DFT results

## TlGaCl3F3 in P1
BLYP results
alloy formation enthalpy from the R-3 parent compounds TlGaF6 and TlGaCl6: 22.79 meV per atom

## TlGaCl2F4 in C2/m
BLYP results
remark: doubtful: the cell and its end members may not have kept one structure
alloy formation enthalpy from the R-3 parent compounds TlGaF6 and TlGaCl6: 13.21 meV per atom